First-principles data

## MgO2Zn (P4/mmm, tetragonal), ε_biax = +2.4% in the (001) plane
DFT (PBEsol) results
average volume per atom: 10 A^3/atom

## Cl3CsRb2 (P-3m1, trigonal)
DFT (PBEsol) results
heat of formation: -2.0 eV/atom